Al<sub>5</sub>PAs<sub>4</sub> (No. 44) by PBE => average volume per atom 23 Å3/atom
AlGaS<sub>2</sub>Te (No. 44), Te-site I (I<sub>Te</sub>) (next to 2 Ga), substitution level 1/6 by PBE (remark: doubtful: it includes the strain energy of another functional's geometry) => ΔE<sub>sub</sub> 0.8 eV
1H-CaAlSi (11-20), 10.5-Å-thick slab by PBEsol (remark: doubtful: it includes the strain energy of another functional's geometry) => surface energy per unit area 1.1 J/m²
potassium platinum hydride (K<sub>2</sub>PtH<sub>6</sub>) (No. 225) by PBE0@PBE => calculated maximum gap around the Fermi energy 5.678 eV, calculated gap between the highest occupied and lowest unoccupied levels 5.678 eV
GaS (P63mc) by PBE+D3(BJ) => calculated maximum gap around the Fermi energy 1.535 eV, calculated gap between the highest occupied and lowest unoccupied levels 1.535 eV [lab value: GaS (P63/mmc): band gap = 2.4 eV (approximate)]
MnBiSbTe<sub>4</sub> (No. 160) by PBE+D3(BJ) => average volume per atom 30 Å3/atom
In<sub>2</sub>AlP<sub>2</sub>Sb (No. 119), In-site Pb (Pb<sub>In</sub>), substitution level 1/10 by vdW-DF-cx (remark: doubtful) => total spin magnetic moment of the cell 0.232 Bohr magnetons, maximum local spin moment 0.033 Bohr magnetons
Ta2CoNiSi2 (R3m), neutral Co vacancy, 24-atom cell, from the pure elements by PET-OMat-S (machine-learned potential) => energy of formation 1.7 eV
SnSiO<sub>4</sub> (No. 7) by MACE-MPA-0+D3(BJ) (machine-learned potential) => bulk elastic modulus 16 GPa
ZnAg<sub>3</sub> intermetallic (No. 194) by r²SCAN => calculated energy gap 0.0 eV
rhombohedral potassium lutetium tetrafluoride (11-20) (No. 166), 5.8 Å film by optB88-vdW (remark: doubtful: it includes the strain energy of another functional's geometry) => surface energy per unit area 0.5 J/m²
TaMoS2Se2 (P-6m2), neutral Mo vacancy, 24-atom cell by r2SCAN+rVV10 => N(E) within ~0.4 eV of E<sub>F</sub> 0.638 states/eV per atom
monoclinic Ag<sub>2</sub>Te (001), 15.5-Å-thick slab by r2SCAN+D3(BJ) (remark: doubtful: so small a gap may close between the k-points) => calculated energy gap 0.1 eV [lab value: bulk Ag2Te (P21/c): band gap = 0.02 eV]
Zn<sub>4</sub>S<sub>3</sub>Se (No. 8) by optB88-vdW => calculated energy gap 1.6 eV
YScN2, (110) film, about 10 Å thick ({100} on the underlying cubic axes), with Ga for the outermost Y by HSE06 => VBM depth below vacuum 5.3 eV
marcasite-type RuSb<sub>2</sub> (No. 58), neutral Ru-on-Sb antisite defect (Ru<sub>Sb</sub>), Sb-rich case, periodic cell with 24 atoms by PBEsol => energy of formation 4.4 eV
CrB-type SrSi (001), 12.2-Å-thick slab by PBEsol => electron work function 2.9 eV
tungsten molybdenum nitride (WMoN<sub>2</sub>) (No. 44) by PBE => N(E) within ~0.2 eV of E<sub>F</sub> 0.515 states/eV per atom, mean magnitude of the group velocity on the Fermi surface 5.883 10⁵ m/s
wolframite-type ScNbO<sub>4</sub> (001), 7.6-Å-thick slab by PBEsol => surface energy per unit area 1.4 J/m²
PtNiGe2 (Pmc21), (010) surface, 18.2 Å film by SevenNet-0 (machine-learned potential) => surface energy per unit area 1.2 J/m²
cadmium zinc telluride (CdZnTe<sub>2</sub>) (No. 156), Zn-site Al (Al<sub>Zn</sub>), substitution level 1/9 by PBEsol => calculated maximum gap around the Fermi energy 0.409 eV, calculated gap between the highest occupied and lowest unoccupied levels 0.000 eV
wurtzite AlN (10-10) (No. 186), 5.4-Å-thick slab by PBEsol => average distance from each atom to its closest neighbor 1.795 Å, extent of the slab's atomic coordinates along the surface normal 3.511 Å, minimum distance between any two atoms 1.774 Å
alpha-SnS (Pnma), (010) surface, 8.0 Å film by PBE => VBM depth below vacuum 5.1 eV [lab value: SnS (Pnma): ionisation energy = 4.71 eV (single crystal, 300 K, XPS)]
tantalum vanadium niobium oxide (Ta<sub>2</sub>VNbO<sub>10</sub>) (No. 38) by RPBE (remark: doubtful: it includes the strain energy of another functional's geometry) => ΔE<sub>mix</sub> vs. Amm2 Ta<sub>3</sub>NbO<sub>10</sub> and Amm2 V<sub>3</sub>NbO<sub>10</sub> 18.93 meV/atom